Simulation summary

(11-20) Al4N2PAs surface (P3m1), 8.8 Å film by DFT (PBEsol) => γ_surf 0.28 J/m²
(001) PtNiSi surface (P4/nmm), 12.0 Å film by DFT (PBEsol) => γ_surf 1.95 J/m²
MgHf4N5 (I4/m), (110) surface, 10.0 Å film by r2SCAN+D3(BJ)-ATM (remark: doubtful: it includes the strain energy of another functional's geometry) => γ_surf 2.80 J/m²
EuGa2Al2 (I4/mmm), (100) surface, 4.2 Å film by DFT (r2SCAN) => γ_surf 1.04 J/m²
(10-10) V4Au2CN surface (P-3m1), 5.0 Å film by PBEsol+SOC (remark: doubtful: it includes the strain energy of another functional's geometry) => γ_surf 2.73 J/m²
inverse trirutile Cr2WO6 (P42/mnm), (100) surface, 4.6 Å film by DFT (r2SCAN) (remark: not the ground state) => γ_surf 1.44 J/m²
(110) MgScRhPt surface (F-43m), 8.9 Å film by MS-B86bl (remark: doubtful: it includes the strain energy of another functional's geometry) => γ_surf 1.52 J/m²
SrMgAu (Pnma), (010) surface, 6.7 Å film by BEEF-vdW (remark: doubtful: it includes the strain energy of another functional's geometry) => γ_surf 0.67 J/m²
(110) Ti3Fe4Ga surface (P4/mmm), 10.3 Å film by DFT (PBEsol) => γ_surf 2.60 J/m²
(110) V3Ru2 surface (P4/mmm), 8.4 Å film by vdW-DF3-opt1 (remark: doubtful: it includes the strain energy of another functional's geometry) => γ_surf 2.90 J/m²
(11-20) Hf4C2AsTe surface (P-6m2), 5.1 Å film by rev-vdW-DF2 (remark: doubtful: it includes the strain energy of another functional's geometry) => γ_surf 2.13 J/m²
Hf4AlC2Se (P-6m2), (11-20) surface, 6.6 Å film by DFT (LDA) (remark: doubtful: it includes the strain energy of another functional's geometry) => γ_surf 2.56 J/m²
CoVO4 (C2/m), (100) surface, 5.5 Å film by BEEF-vdW (remark: doubtful: it includes the strain energy of another functional's geometry) => γ_surf 0.58 J/m²
(10-10) Ca6AuSb2 surface (P-62m), 14.2 Å film by r2SCAN+SOC (remark: doubtful: it includes the strain energy of another functional's geometry) => γ_surf 0.57 J/m²
(001) AuO surface (C2/c), 10.2 Å film by hybrid DFT (HSE06) (remark: doubtful: it includes the strain energy of another functional's geometry) => γ_surf 1.28 J/m²
(11-20) Sc2AuGa3 surface (P3m1), 4.3 Å film by r2SCAN+SOC (remark: doubtful: it includes the strain energy of another functional's geometry) => γ_surf 1.43 J/m²
(10-10) La3Rh2In3 surface (P-62m), 6.6 Å film by hybrid DFT (HSE06) (remark: doubtful: it includes the strain energy of another functional's geometry) => γ_surf 0.89 J/m²
(100) CsCaMnCl6 surface (C2), 10.4 Å film by DFT (r2SCAN) => γ_surf 0.17 J/m²
(100) ordered InSe0.5S0.5 surface (P2/m), 18.5 Å film by DFT (r2SCAN) (remark: doubtful: it includes the strain energy of another functional's geometry) => γ_surf 0.76 J/m²
(100) SrCrMn2F8 surface (Cmmm), 3.5 Å film by AM05 (remark: not the ground state; doubtful: it includes the strain energy of another functional's geometry) => γ_surf 0.48 J/m²
(100) TiWCu surface (P4/nmm), 4.7 Å film by vdW-DF (remark: doubtful: it includes the strain energy of another functional's geometry) => γ_surf 2.67 J/m²
(001) YScIr surface (Pnma), 8.6 Å film by DFT (r2SCAN) => γ_surf 1.18 J/m²
(0001) Nb2W4Mo3 surface (P-3m1), 8.2 Å film by SG4 => γ_surf 3.48 J/m²
(10-10) Ru3Ir surface (P6_3/mmc), 9.3 Å film by PET-OMat-S (machine-learned potential) => γ_surf 2.86 J/m²
Fr2NaFeCl6 (Fm-3m), (110) surface, 7.3 Å film by DFT (r2SCAN) => γ_surf 0.23 J/m²
VCoGe (Pnma), (100) surface, 11.9 Å film by DFT (r2SCAN) => γ_surf 2.15 J/m²
TaAu5 (C2/m), (110) surface, 11.1 Å film by hybrid DFT (HSE06) (remark: doubtful: it includes the strain energy of another functional's geometry) => γ_surf 1.29 J/m²
Ta2S3 (P21/m), (110) surface, 11.4 Å film by r2SCAN+SOC (remark: doubtful: it includes the strain energy of another functional's geometry) => γ_surf 1.51 J/m²
rock-salt SnTe (Fm-3m), (11-20) surface, 8.9 Å film by vdW-DF2 (remark: doubtful: it includes the strain energy of another functional's geometry) => γ_surf 0.17 J/m²
(110) Hf2Au3 surface (I4/mmm), 9.8 Å film by HISS (remark: doubtful: it includes the strain energy of another functional's geometry) => γ_surf 1.42 J/m²
(100) Mn3Ga2Al2 surface (C2/m), 4.0 Å film by hybrid DFT (HSE06) (remark: doubtful: it includes the strain energy of another functional's geometry) => γ_surf 1.23 J/m²
HfPtGe (Pnma), (001) surface, 19.1 Å film by HISS+SOC => γ_surf 2.43 J/m²